Calculated properties

r2SCAN meta-GGA gives OsFeO₄ (P4̄2₁m) a modulus of rigidity of 95 GPa and a tensile modulus of 250 GPa.

r2SCAN meta-GGA gives BeZnP2 (Pca21) a modulus of rigidity of 45 GPa and a tensile modulus of 109 GPa.

r2SCAN+U+rVV10 predicts that PbAlO(BO3) (Pnma) has a modulus of rigidity of 55.8 GPa and a tensile modulus of 140 GPa.

r2SCAN meta-GGA predicts that MnAlO3 (Pnma) has a modulus of rigidity of 102 GPa and a tensile modulus of 263 GPa.